Computed values

orthorhombic H₅NBr₂ (Imm2, No. 44) by rVV10 (remark: doubtful) -> directional harmonic mean hole mass ⟨1/m_h*⟩⁻¹ 1.805 m_0
Sr4PbTe5 (I4/m) by rev-vdW-DF2 -> directional harmonic mean hole mass ⟨1/m_h*⟩⁻¹ 0.692 m_0
monoclinic SrCa₂Zr₃N₆ (C2/m, No. 12) by LDA -> directional harmonic mean hole mass ⟨1/m_h*⟩⁻¹ 0.402 m_0
AgCuF6 (R-3) by HISS -> directional harmonic mean hole mass ⟨1/m_h*⟩⁻¹ 1.149 m_0, G_VRH 34.85 GPa, VRH Young's modulus 76.17 GPa, elastic constant C11 68.00 GPa, elastic constant C12 -14.78 GPa, elastic constant C13 29.73 GPa
cubic Ca₆GeO₈ (Fm3̄m, No. 225) by vdW-DF (remark: doubtful) -> directional harmonic mean hole mass ⟨1/m_h*⟩⁻¹ 1.462 m_0
tetragonal Pb₂HfO₄ (P4₂/mbc, No. 135) by r2SCAN+rVV10 -> directional harmonic mean hole mass ⟨1/m_h*⟩⁻¹ 0.955 m_0
rhombohedral CdIn₂SiO₆ (R3̄, No. 148) by PBEsol -> directional harmonic mean hole mass ⟨1/m_h*⟩⁻¹ 1.593 m_0, G_VRH 70.82 GPa, VRH Young's modulus 184.8 GPa, elastic constant C11 309.9 GPa, elastic constant C12 144.2 GPa
monoclinic Au₂Al₂SeS₃ (Pm, No. 6) by r2SCAN+D3(BJ) -> directional harmonic mean hole mass ⟨1/m_h*⟩⁻¹ 0.322 m_0, maximum zone-centre phonon frequency ω_max of the modelled cell 503.9 cm⁻¹, alloy formation enthalpy from the Pccm parent compounds AuAlS₂ and AuAlSe₂ 1.283 meV/atom
hexagonal NaZnSb (P6̄m2, No. 187) by r2SCAN -> directional harmonic mean hole mass ⟨1/m_h*⟩⁻¹ 0.468 m_0
monoclinic InGaAl₄N₆ (Cm, No. 8) by PBEsol (remark: doubtful) -> directional harmonic mean hole mass ⟨1/m_h*⟩⁻¹ 0.877 m_0
CsMgSb (P4/nmm) by mBEEF -> directional harmonic mean hole mass ⟨1/m_h*⟩⁻¹ 0.577 m_0
monoclinic Rb₂ZrF₄Cl₂ (C2/m, No. 12) by r2SCAN+D3(BJ) (remark: doubtful) -> directional harmonic mean hole mass ⟨1/m_h*⟩⁻¹ 6.013 m_0
monoclinic La₃Tl₃SeS₂Te₃ (Cm, No. 8) by r2SCAN -> directional harmonic mean hole mass ⟨1/m_h*⟩⁻¹ 0.356 m_0, maximum zone-centre phonon frequency ω_max of the modelled cell 206.7 cm⁻¹, alloy formation enthalpy from the R3m parent compounds LaTlSeTe and LaTlSTe 0.133 meV/atom
RbMg4P2As (P4/mmm) by MVS (remark: doubtful) -> directional harmonic mean hole mass ⟨1/m_h*⟩⁻¹ 0.916 m_0
triclinic Cd₂SiGePAs₃ (P1, No. 1) by r2SCAN -> directional harmonic mean hole mass ⟨1/m_h*⟩⁻¹ 0.149 m_0
trigonal LuZrSbO₆ (P312, No. 149) by r2SCAN (remark: doubtful) -> directional harmonic mean hole mass ⟨1/m_h*⟩⁻¹ 2.253 m_0
monoclinic Rb₆Cl₂IBr₃ (C2, No. 5) by r2SCAN (remark: doubtful) -> directional harmonic mean hole mass ⟨1/m_h*⟩⁻¹ 2.301 m_0
orthorhombic Li₃HF₂ (Immm, No. 71) by EV93 (remark: doubtful) -> directional harmonic mean hole mass ⟨1/m_h*⟩⁻¹ 1.633 m_0
rhombohedral Pb₂TeBr₂ (R3̄m, No. 166) by optB88-vdW -> directional harmonic mean hole mass ⟨1/m_h*⟩⁻¹ 0.699 m_0, G_VRH 11.32 GPa, VRH Young's modulus 29.11 GPa, elastic constant C11 44.68 GPa, elastic constant C12 14.04 GPa
monoclinic Ga₅Al₃Sb₇As (Pm, No. 6) by TM -> directional harmonic mean hole mass ⟨1/m_h*⟩⁻¹ 0.116 m_0
tetragonal Sr₄CaTe₅ (I4/mmm, No. 139) by r2SCAN -> directional harmonic mean hole mass ⟨1/m_h*⟩⁻¹ 0.383 m_0
orthorhombic CaMg₂CdO₄ (Cmmm, No. 65) by r2SCAN -> directional harmonic mean hole mass ⟨1/m_h*⟩⁻¹ 0.939 m_0, alloy formation enthalpy from the Cmmm parent compounds CaMg₃O₄ and CaCd₃O₄ 95.42 meV/atom
orthorhombic BaO₄IBr (Aea2, No. 41) by r2SCAN+D3(BJ)-ATM -> directional harmonic mean hole mass ⟨1/m_h*⟩⁻¹ 1.458 m_0, maximum zone-centre phonon frequency ω_max of the modelled cell 741.3 cm⁻¹
tetragonal LiIn₃P₂Se₂ (P4̄m2, No. 115) by OFR2 -> directional harmonic mean hole mass ⟨1/m_h*⟩⁻¹ 0.287 m_0